First-principles data

AlGaSe3 in R32
functional: PBEsol
lowest zone-centre optic mode frequency (negative when imaginary): 70.08 cm^-1

InGaNAs in Cm
functional: LDA
lowest zone-centre optic mode frequency (negative when imaginary): 39.07 cm^-1

Ga5AlN4As2 in P3m1
functional: PET-MAD-S 1.6 (machine-learned potential)
lowest zone-centre optic mode frequency (negative when imaginary): 46.80 cm^-1

W2MnSi in Fm-3m
functional: MACE-MPA-0 (machine-learned potential)
remark: not the ground state
lowest zone-centre optic mode frequency (negative when imaginary): -110.6 cm^-1